| Crystal | Symmetry | System | Functional | Remark | Result | experiment |
|---|---|---|---|---|---|---|
| ZrTeS2 | Pm | +2% biaxial strain in the (001) plane | r²SCAN+D3(BJ) | - | a-axis lattice constant 5.593 Å; length of lattice vector b 3.834 Å; lattice parameter c 9.256 Å; theoretical density 4.767 g/cm3; mean nearest-neighbour distance 2.479 Å; smallest first-neighbour distance of sulfur 2.059 Å | - |
| monoclinic Au₄Cd₃Zr₂ | C2/m, monoclinic | - | PET-MAD-S 1.6 (machine-learned potential) | - | formation enthalpy -0.39 eV/atom | - |
| Ga3AlN3P | Pm | - | r2SCAN | doubtful: the gap is so narrow that the bands may be inverted | me* 0.21 m₀ | - |
| orthorhombic MnPt (platinum manganese) | Amm2, orthorhombic | - | optPBE-vdW | not the ground state | density of states within about 0.2 eV of the Fermi energy 0.862 states/eV per atom; spin polarization near the Fermi level -7.13 %; maximum local spin moment 3.776 μ_B | MnPt (P4/mmm): ordered moment = 4.3 μB (for Mn, neutron diffraction) |
| Mg5Ni6Al | Immm | on the lattice of Mg5Pt6Al | HSE06 | - | calculated bandgap energy 0.00 eV | - |
| triclinic CH₇In₃O | P1̄, triclinic | - | rVV10 | - | incompressibility 9 GPa | - |
| tetragonal tungsten monoboride | - | uniaxial strain ∥ [100]: +3% | r2SCAN | - | lattice parameter c 16.76 Å; theoretical density 15.39 g/cm3; mean nearest-neighbour distance 2.117 Å; smallest first-neighbour distance of tungsten 2.328 Å; longest center-to-vertex distance in the W coordination polyhedron 2.461 Å; average Poisson strain -0.837 % | unstrained WB (B_g (MoB type), I41/amd): a = 3.097, c = 16.957 Å; unstrained WB (δ, tetragonal, I41/amd): density = 16 g/cm³ |
| triclinic CH₈N₄O₄Te | P1̄, triclinic | +2% (100) biaxial strain | RS-DDH | - | calculated lowest direct band-gap energy E_dir 6.237 eV | - |